| compound | space group | system | method | calculated gap at face [eV] |
|---|---|---|---|---|
| barium lanthanum cobalt oxide Ba₂La₂Co₄O₁₁ | Pmmm | (011)-oriented surface, outermost layer half a plane of O, subsurface O | DFT-r2SCAN | 0.29 |
| lanthanum phosphide LaP₇ | P2₁/c | (011)-oriented surface, outermost layer P (out of LaP₂), subsurface half a plane of P, 2 P, LaP (out of LaP₂) and 2 P | DFT-r2SCAN | 0.77 |
| Ba₂GeTe₂S₂ | P2₁/m | (10-4)-oriented surface, outermost layer Ba₀.₅Te₀.₅ (out of Ba₂GeTe₂S₂), subsurface half a plane of Ba₂GeTe₂S₂, Ba₁.₅GeTe₁.₅S₂ (out of Ba₂GeTe₂S₂) and Ba₂GeTe₂S₂ | r2SCAN+rVV10 | 1.15 |
| scandium aluminum nitride ScAlN₂ | Pmc2₁ | (010)-oriented surface, outermost layer ScN, subsurface Al | DFT-r2SCAN | 1.96 |
| CaNiCoF6 | P42nm | (110) surface, ending in 2 F over F | r2SCAN+U | 3.08 |
| monoclinic NiP2 | C2/c | (100) surface, ending in P over Ni | DFT-r2SCAN | 0.00 |
| ScAs₃S₆ | P2₁/m | (001)-oriented surface, outermost layer S (out of AsS₂), subsurface AsS (out of AsS₂) and As | r2SCAN+rVV10 | 0.75 |
| calcium gallium antimonide Ca₅Ga₂Sb₆ | Pbam | (010)-oriented surface, outermost layer half a plane of Ca, subsurface Ca and Sb | r2SCAN+rVV10 | 0.00 |
| Fe₂(SeO₃)₃ (iron(III) selenite) | P6₃/m | (11-22)-oriented surface, outermost layer O (out of SeO), subsurface 2 O (out of 3 O), SeO, 2 Fe (out of Fe₂SeO), SeO (out of Fe₂SeO), O (out of 3 O), Se (out of SeO) and O | r2SCAN+U | 2.12 |
| Cu3TiO4 | P2/m | (11-1) surface, ending in O over O and Cu3Ti | r2SCAN+U | 0.55 |
| trirutile nickel(II) antimonate | - | (001)-oriented surface, outermost layer half a plane of NiO₂, subsurface SbO₂ | r2SCAN+U | 1.94 |
| Bi₄Ba₈OF₂ | I4/mmm | (101)-oriented surface, outermost layer half a plane of BaO, subsurface Ba | r2SCAN+rVV10 | 0.38 |
| alpha-PbO2-type magnesium difluoride | - | (110)-oriented surface, outermost layer F, subsurface Mg | DFT-r2SCAN | 7.41 |
| copper indium gallium selenide Cu₂InGaSe₄ | I-42m | (102)-oriented surface, outermost layer Se, subsurface Cu₂InGaSe₂ | DFT-r2SCAN | 0.11 |
| Na₂NbO₆As | C2/c | (001)-oriented surface, outermost layer half a plane of O, subsurface O, NaOAs, Nb, 2 O, O, 2 Na, O, 2 O, Nb, NaOAs, O, 2 O and O | DFT-r2SCAN | 3.33 |
| Sn₂Be₂As₃P | C2 | (001)-oriented surface, outermost layer half a plane of P, subsurface Be | DFT-r2SCAN | 0.76 |
| BaSe₃ (barium triselenide) | P-42₁m | (100)-oriented surface, outermost layer Se, subsurface BaSe | r2SCAN+rVV10 | 1.04 |
| orthorhombic dicalcium germanide | - | (001)-oriented surface, outermost layer Ca, subsurface Ge | DFT-r2SCAN | 0.33 |
| indium tin telluride In₂SnTe | I-42d | (110)-oriented surface, outermost layer In, subsurface SnTe | r2SCAN+rVV10 | 0.12 |
| B-Nb2O5 | C2/c | (100) surface, ending in O over Nb | DFT-r2SCAN | 1.68 |
| AuAsO₄ | C2/c | (10-1)-oriented surface, outermost layer O, subsurface O and AuAs | DFT-r2SCAN | 2.17 |
| Mg₃BN₃ (magnesium boronitride) | P4/mmm | (100)-oriented surface, outermost layer half a plane of Mg₂N, subsurface MgBN₂ | DFT-r2SCAN | 0.67 |
| yttrium copper oxide YCu₇O₁₂ | Im-3 | (100)-oriented surface, outermost layer half a plane of Cu, subsurface 2 O | DFT-r2SCAN | 0.12 |
| BeSiP₂ | I-42d | (110)-oriented surface, outermost layer BeSiP₂, subsurface BeSiP₂ | DFT-r2SCAN | 0.84 |
| ZnB₂O₄ (zinc metaborate) | C2/c | (010)-oriented surface, outermost layer 2 O, subsurface Zn and 2 B | DFT-r2SCAN | 4.22 |
| TiVO4 | Cm | (010) surface, ending in TiVO4 over TiVO4 | r2SCAN+U | 0.25 |
| strontium cobalt ruthenium oxide SrCoRuO₆ | P312 | (11-20)-oriented surface, outermost layer half a plane of O, subsurface half a plane of O and O | r2SCAN+U | 0.40 |
| Gd3CuSiS7 | P63 | (10-10) surface, ending in S over S and Gd | DFT-r2SCAN | 1.90 |
| lanthanum iridium oxide La₅Ir₂O₁₂ | C2/m | (001)-oriented surface, outermost layer half a plane of Ir, subsurface 2 O | DFT-r2SCAN | 0.00 |
| La3SbO3 | C2/m | (10-2) surface, ending in 2 O over LaO | DFT-r2SCAN | 0.00 |
| strontium gallium phosphide Sr₃Ga₂P₄ | C2/c | (101)-oriented surface, outermost layer Ga, subsurface P | DFT-r2SCAN | 1.43 |
| silver cobalt fluoride AgCoF₆ | P-1 | (010)-oriented surface, outermost layer F, subsurface F and F | r2SCAN+U+rVV10 | 0.87 |